Simulation summary

* silver copper aluminum telluride (AgCuAl₂Te₄) (space group I4̄): DFT (r2SCAN) density 5.26 g/cm³, energy above competing phases 7 meV/atom, cohesive energy 3.30 eV/atom
* Ca2Au2Pb (space group P4/mbm): DFT (r2SCAN) density 9.09 g/cm³, energy above competing phases -14 meV/atom, cohesive energy 3.53 eV/atom, states at Fermi level 0.37 per eV per atom
* samarium indium telluride (Sm₂InTe) (space group R3̄m): r2SCAN+rVV10 density 7.36 g/cm³, energy above competing phases 88 meV/atom, states at Fermi level 0.42 per eV per atom
* silver copper sulfide (Ag₃CuS₂) (space group I4₁/a): DFT (r2SCAN) density 6.50 g/cm³, energy above competing phases 13 meV/atom, cohesive energy 3.22 eV/atom [experiment: Ag3CuS2 (jalpaite, I41/amd): density 6.827 g/cm³ (X-ray density from cell)]
* Mg₃Si₄O₁₂H₂ (space group P1̄): r2SCAN+rVV10 density 2.84 g/cm³, energy above competing phases -16 meV/atom, cohesive energy 5.87 eV/atom [experiment: density 2.82 g/cm³ (talc, specific gravity)]
* Li4RhIn (space group P21/m): DFT (r2SCAN) density 4.40 g/cm³, energy above competing phases 29 meV/atom, cohesive energy 2.61 eV/atom, states at Fermi level 0.39 per eV per atom
* magnesium zirconium oxide (MgZr₆O₁₂) (space group R3̄): r2SCAN+rVV10 density 5.72 g/cm³, energy above competing phases 67 meV/atom, cohesive energy 7.35 eV/atom, states at Fermi level 0.20 per eV per atom
* magnesium chromium sulfide (Mg₁₅CrS₁₆) (space group I4/mmm): r2SCANh density 2.74 g/cm³, energy above competing phases 6 meV/atom
* Sn₂SiS₆ (space group Ibam): r2SCAN+rVV10 density 3.15 g/cm³, energy above competing phases 100 meV/atom, cohesive energy 3.85 eV/atom
* Ca2HgZn2Se5 (space group I-4m2): r2SCAN+rVV10 density 4.75 g/cm³, energy above competing phases 194 meV/atom, cohesive energy 3.32 eV/atom
* orthorhombic copper germanate: r2SCAN+U+rVV10 density 5.26 g/cm³, energy above competing phases 43 meV/atom [experiment: density 5.11 g/cm³]
* TlAsO2 (space group Pbcm): DFT (r2SCAN) density 6.84 g/cm³, energy above competing phases 23 meV/atom, cohesive energy 3.76 eV/atom
* Zn₈Se₇S (space group F4̄3m): DFT (r2SCAN) density 5.15 g/cm³, energy above competing phases 5 meV/atom, cohesive energy 2.89 eV/atom
* LaIr2Si2 (space group I4/mmm): DFT (r2SCAN) density 10.91 g/cm³, energy above competing phases -87 meV/atom, cohesive energy 6.62 eV/atom, states at Fermi level 0.31 per eV per atom
* scandium titanium nitride (ScTi₉N₉) (space group P1̄): DFT (PBEsol) density 5.30 g/cm³, energy above competing phases 18 meV/atom, states at Fermi level 0.39 per eV per atom
* Ba₂Ag₄Cd₅ intermetallic (space group Fmmm): DFT (r2SCAN) density 7.38 g/cm³, energy above competing phases 22 meV/atom, cohesive energy 2.14 eV/atom, states at Fermi level 0.56 per eV per atom
* P₂Te₄O₁₃ (space group P2₁/c): r2SCAN+rVV10 density 4.99 g/cm³, energy above competing phases -7 meV/atom, cohesive energy 4.45 eV/atom [experiment: density 4.9 g/cm³ (measured density)]
* titanium copper phosphide (TiCu₂P) (space group I4₁/amd): DFT (r2SCAN) density 6.73 g/cm³, energy above competing phases 27 meV/atom, cohesive energy 4.60 eV/atom, states at Fermi level 0.50 per eV per atom
* sodium rhodanide (space group Pnma): DFT (r2SCAN) density 1.80 g/cm³, energy above competing phases 59 meV/atom, cohesive energy 4.55 eV/atom [experiment: density 1.73 g/cm³ (rhombic, 293 K)]
* TiCrLaCaO₆ (space group Pc): DFT (r2SCAN) density 5.42 g/cm³, energy above competing phases 1 meV/atom, cohesive energy 6.44 eV/atom
* TaIrSi (space group Pnma): DFT (r2SCAN) density 15.15 g/cm³, energy above competing phases -172 meV/atom, cohesive energy 7.43 eV/atom, states at Fermi level 0.17 per eV per atom
* barium pyroborate (space group P2₁/c): DFT (r2SCAN) density 4.38 g/cm³, energy above competing phases 4 meV/atom, cohesive energy 6.38 eV/atom
* NiZr2S4 (space group Cm): DFT (r2SCAN) density 4.53 g/cm³, energy above competing phases -3 meV/atom, cohesive energy 5.55 eV/atom
* MgRh2Ir (space group Imm2): DFT (r2SCAN) density 12.34 g/cm³, energy above competing phases 7 meV/atom, cohesive energy 5.20 eV/atom, states at Fermi level 0.56 per eV per atom
* LaCo₂ intermetallic (space group P6/mmm): DFT (r2SCAN) density 7.19 g/cm³, energy above competing phases 52 meV/atom, cohesive energy 4.46 eV/atom, states at Fermi level 0.28 per eV per atom
* lithium yttrium boride (LiY₂₇B₅₃) (space group P6̄m2): DFT (r2SCAN) density 4.98 g/cm³, energy above competing phases 28 meV/atom, cohesive energy 6.03 eV/atom, states at Fermi level 0.33 per eV per atom
* Ta₂MnAl₃ intermetallic (space group P6₃/mmc): r2SCAN+rVV10 density 9.11 g/cm³, energy above competing phases -28 meV/atom, cohesive energy 5.59 eV/atom, states at Fermi level 0.47 per eV per atom
* palladium copper silicide (Pd₄Cu₃Si) (space group I4/mmm): DFT (r2SCAN) density 10.15 g/cm³, energy above competing phases 30 meV/atom, states at Fermi level 0.31 per eV per atom
* Sr₃Cd₂Sn₃ intermetallic (space group Cmcm): DFT (r2SCAN) density 5.70 g/cm³, energy above competing phases 27 meV/atom, cohesive energy 2.79 eV/atom, states at Fermi level 0.08 per eV per atom
* iron gallium oxide (FeGaO₄) (space group P2₁/c): DFT (r2SCAN) density 5.56 g/cm³, energy above competing phases 90 meV/atom, cohesive energy 4.64 eV/atom
* Hg₄CaCs₇Ge₄Te₁₆ (space group P1): HSEsol density 5.81 g/cm³, energy above competing phases 61 meV/atom
* Al₂Cu₂Se₃S (space group C2): DFT (r2SCAN) density 4.50 g/cm³, energy above competing phases 4 meV/atom, cohesive energy 3.99 eV/atom